Crystal & Space group & Method & Volume per atom [Å3/atom] \\
\hline
skutterudite NdRu4Sb12 & - & r2SCAN & 23.9 \\
CrRh9Ir2 intermetallic & P4/mmm & r2SCAN & 13.7 \\
MnCu14Ge (manganese copper germanide) & Amm2 & r2SCAN & 11.9 \\
Ti2Se3 (titanium selenide) & C2/c & r2SCAN & 20.5 \\